DFT results

Q: What does r²SCAN give for Sr3Mg2Zn (P4/mmm)?
A: The reflectance at 450 nm is 59 %, the reflectance at 550 nm is 61 %, the reflectance at 633 nm is 57 % and the reflectance at 650 nm is 56 %.

Q: What does r²SCAN give for Ca₂YSn₉ (P4/mmm)?
A: The reflectance at 450 nm is 75 %, the reflectance at 550 nm is 81 %, the reflectance at 633 nm is 81 % and the reflectance at 650 nm is 81 %.

Q: What does r²SCAN give for Pt7Zn12 (Pbam)?
A: The reflectance at 450 nm is 49 %, the reflectance at 550 nm is 54 %, the reflectance at 633 nm is 60 % and the reflectance at 650 nm is 60 %.

Q: What does r²SCAN give for LaTa₂O₆ (C2/m)?
A: The reflectance at 450 nm is 13 %, the reflectance at 550 nm is 13 %, the reflectance at 633 nm is 19 % and the reflectance at 650 nm is 22 %.

Task: estimate the r²SCAN result for Sc3NiIr2Al3 (P-62m).
Answer: reflectance at 450 nm 58 %, reflectance at 550 nm 53 %, reflectance at 633 nm 56 % and reflectance at 650 nm 58 %

Task: estimate the r²SCAN result for Mg₄ZrRh₅ (P4/mmm).
Answer: reflectance at 450 nm 49 %, reflectance at 550 nm 52 %, reflectance at 633 nm 54 % and reflectance at 650 nm 54 %

Q: What does r²SCAN give for Mg₂PtIn₈ (P4/mmm)?
A: The reflectance at 450 nm is 85 %, the reflectance at 550 nm is 84 %, the reflectance at 633 nm is 84 % and the reflectance at 650 nm is 84 %.

Q: What does r²SCAN give for CaPd₂Zn₁₀ (Fmmm)?
A: The reflectance at 450 nm is 65 %, the reflectance at 550 nm is 73 %, the reflectance at 633 nm is 78 % and the reflectance at 650 nm is 79 %.

Task: estimate the r²SCAN result for In2Ga2Ge (P4/mbm).
Answer: reflectance at 450 nm 84 %, reflectance at 550 nm 84 %, reflectance at 633 nm 85 % and reflectance at 650 nm 85 %

Task: estimate the r²SCAN result for LaPdIn₆ (P4/mmm).
Answer: reflectance at 450 nm 66 %, reflectance at 550 nm 63 %, reflectance at 633 nm 61 % and reflectance at 650 nm 61 %

Q: What does r2SCAN+rVV10 give for La4AsPS2 (P2/m)?
A: The reflectance at 450 nm is 28 %, the reflectance at 550 nm is 24 %, the reflectance at 633 nm is 15 % and the reflectance at 650 nm is 13 %.

Q: What does r²SCAN give for AgZn₄Al (C2/c)?
A: The reflectance at 450 nm is 79 %, the reflectance at 550 nm is 75 %, the reflectance at 633 nm is 73 % and the reflectance at 650 nm is 73 %.

Q: What does r²SCAN give for ordered Mg₀.₇₅Zn₀.₂₅Pt₃ (P4/mmm)?
A: The reflectance at 450 nm is 66 %, the reflectance at 550 nm is 67 %, the reflectance at 633 nm is 63 % and the reflectance at 650 nm is 64 %.

Q: What does r²SCAN give for Mg₂NiIn₂ (Ibam)?
A: The reflectance at 450 nm is 66 %, the reflectance at 550 nm is 61 %, the reflectance at 633 nm is 65 % and the reflectance at 650 nm is 66 %.

Q: What does r²SCAN give for Y₂RhGa₃ (P6₃/mmc)?
A: The reflectance at 450 nm is 46 %, the reflectance at 550 nm is 50 %, the reflectance at 633 nm is 52 % and the reflectance at 650 nm is 52 %.

Task: estimate the r²SCAN result for EuZrS₃ (Pnma).
Answer: reflectance at 450 nm 32 %, reflectance at 550 nm 25 %, reflectance at 633 nm 23 % and reflectance at 650 nm 23 %